We ran r2SCAN meta-GGA on hexagonal RbMg(CO$_{3}$)F in P$\bar{6}$2m, hexagonal and found that its electrons per atom (filled shells, F 2p) is 5.9 and its band centre from the valence band top (filled shells, F 2p) is -3.14 eV. When NiRhSe6 in P-1 is calculated with r2SCAN meta-GGA, the elastic constant (C11) is 143 GPa, the elastic constant (C12) is 27.3 GPa, the elastic constant (C13) is 19.0 GPa, the elastic constant (C22) is 146 GPa, the elastic constant (C23) is 2.5 GPa and the elastic constant (C33) is 54.6 GPa. When Cs₂CeAg₂S₄ in #12 is calculated with r2SCAN+rVV10, the nearest neighbours (Ag–S) is 2.52 Å, the nearest neighbours (Ce–S) is 2.75 Å and the nearest neighbours (Cs–S) is 3.50 Å. We ran r2SCAN meta-GGA on rhombohedral terbium gallium borate (TbGa$_{3}$(BO$_{3}$)$_{4}$) in R32, rhombohedral (remark: 4f levels left out) and found that its energy above hull is 7 meV/atom and its density is 5.22 g/cm³.